Simulation summary

DFT (r2SCAN) run on orthorhombic NbZr₃C₄ (Cmmm) finished: DOS near EF (about ±0.4 eV) = 0.225 states/eV per atom
MS-B86bl run on tetragonal CdZnPtPd₃ (I4/mmm) finished: DOS near EF (about ±0.4 eV) = 0.735 states/eV per atom
hybrid DFT (HSE06) run on trigonal AlIn₅N₃P₃ (P3m1), neutral In-on-P antisite defect (In_P) (site 3 of 3), 36 atoms/cell finished: DOS near EF (about ±0.4 eV) = 0.114 states/eV per atom
hybrid DFT (HSE06) run on L11 AgPd, neutral vacant Pd site (Va_Pd), 32 atoms/cell finished: DOS near EF (about ±0.4 eV) = 0.303 states/eV per atom
r2SCAN+rVV10 run on 1T-PtSe₂, substitutional Ru on the Pt site (Ru_Pt), 1 of 9 replaced finished: DOS near EF (about ±0.4 eV) = 0.280 states/eV per atom
DFT (PBEsol) run on Pd3NiSi3Ge (Pm) finished: DOS near EF (about ±0.4 eV) = 0.289 states/eV per atom, alloy formation enthalpy from the Pm parent compounds Pd₃NiGe₄ and Pd₃NiSi₄ = 2.442 meV atom⁻¹
MS-PBEl run on rhombohedral MoV₇ (R3̄m), substitutional Fe on the Mo site (Fe_Mo), 1 of 4 replaced finished: DOS near EF (about ±0.4 eV) = 1.377 states/eV per atom
WC run on rhombohedral Ti₃Nb₂Hf₂C₇ (R3̄m), substitutional B on the C site (B_C) (next to 3 Hf and 3 Nb), x_B = 14.3% finished: DOS near EF (about ±0.4 eV) = 0.236 states/eV per atom